| Crystal | Symmetry | Theory | E_f [eV per atom] |
|---|---|---|---|
| Mo5InB5 | Cmcm | DFT-r2SCAN | -0.43 |